First-principles data

| compound | symmetry | case | theory | E$_{surf}$ [J/m2] |
|---|---|---|---|---|
| Cu$_{8}$In$_{7}$VSe$_{8}$S$_{8}$(1 0 -1) surface | C2 | - | r²SCAN | 0.5 |
| Hf$_{4}$BeN$_{2}$(1 3 0) surface | Cmcm | - | r²SCAN | 2.0 |
| ZnIn$_{2}$SnP$_{4}$(1 0 1) surface | I-42m | - | r2SCAN+rVV10 | 1.0 |
| CsSCN(2 1 0) surface | Pnma | - | r2SCAN+rVV10 | 0.2 |
| PrNiSi$_{2}$(1 1 1) surface | Cmcm | spin polarization neglected | GGA-PBEsol | 1.6 |
| Nd2MgTiO6 | P21/c | (010) surface | r²SCAN | 1.4 |
| InGa15Te8Se32 | I-4 | (101) surface | r²SCAN | 0.3 |
| CaNi$_{4}$B(20-21) surface | P6/mmm | spin polarization neglected | r²SCAN | 1.9 |
| YPtGa(1 0 0) surface | Pnma | - | r²SCAN | 1.4 |
| stannite Cu$_{2}$HgSiTe$_{4}$(1 0 1) surface | - | - | r²SCAN | 0.3 |
| Zr$_{3}$FeN(1 3 1) surface | Cmcm | - | r²SCAN | 2.0 |
| TaRhGa | Pnma | (101) surface | r²SCAN | 2.0 |